At the DFT-r2SCAN level, Y4Mg3In (R-3m) shows a bulk modulus of 49 GPa.
According to DFT-r2SCAN, InGaO3 (R-3) has a bulk modulus of 202 GPa.
According to DFT-r2SCAN, Eu2In (Pnma) has a bulk modulus of 26 GPa.
At the DFT-r2SCAN level, MgTiFe4 (F-43m) shows a bulk modulus of 107 GPa.
According to r²SCAN+rVV10, CdSn2F6·6H2O (P-1) has a bulk modulus of 16 GPa.
At the r²SCAN+U level, BiCrHfO6 (P42nm) shows a bulk modulus of 195 GPa.
At the DFT-r2SCAN level, BaP2O6 (P2_1/c) shows a bulk modulus of 59 GPa.
According to DFT-r2SCAN, NiPtP (P2_1/m) has a bulk modulus of 179 GPa.
At the r²SCAN+rVV10 level, C24H20BCs (I-42m) shows a bulk modulus of 9 GPa.
According to DFT-r2SCAN, Ca2Pt2Zn (Immm) has a bulk modulus of 87 GPa.
According to DFT-r2SCAN, Mg2Ir3PtGe4 (P-4m2) has a bulk modulus of 155 GPa.
At the DFT-r2SCAN level, Ca2In3Sn (Pmm2) shows a bulk modulus of 42 GPa.
According to DFT-r2SCAN, CoRhIr2 (I-4m2) has a bulk modulus of 297 GPa.
According to DFT-r2SCAN, WRuAl (Cmcm) has a bulk modulus of 246 GPa.
At the DFT-r2SCAN level, BaZn3 (Cmcm) shows a bulk modulus of 43 GPa.
At the DFT-r2SCAN level, NaCa4(BO3)3 (Ama2) shows a bulk modulus of 98 GPa.
According to DFT-r2SCAN, Co2ZnGa5 (P4_2/m) has a bulk modulus of 113 GPa.
According to DFT-r2SCAN, Gd3TaO7 (C222_1) has a bulk modulus of 144 GPa.
At the r²SCAN+U level, Mn2SiF8 (C2/m) shows a bulk modulus of 93 GPa.
At the DFT-r2SCAN level, Y2Ru3Ir (P6_3/mmc) shows a bulk modulus of 188 GPa.
At the r²SCAN+rVV10 level, Sc2TeS2 (Immm) shows a bulk modulus of 57 GPa.
According to DFT-r2SCAN, Sc3Au4Al2 (C2/m) has a bulk modulus of 108 GPa.
At the DFT-r2SCAN level, Ca2Ga3Ge (Pmm2) shows a bulk modulus of 56 GPa.
According to DFT-r2SCAN, BiCuS3 (Pnma) has a bulk modulus of 42 GPa.